Formula & Space group & Case & Method & Remark & Result \\
\hline
RbPbIrH6 & P3m1 & - & LDA & - & E_f -0.27 eV per atom \\
BCl & P42/nmc & at 2 GPa & r2SCAN+D3(BJ) & - & lowest zone-center optical phonon frequency (negative if imaginary) 26.10 1/cm \\
CsKGa2Pb2 & P4mm & - & PBEsol & - & E_f -0.15 eV per atom \\
BaMgB2O5 & C2 & - & HSE06 & without LO-TO splitting & highest phonon wavenumber at q = 0 (without LO–TO splitting) 1396 1/cm \\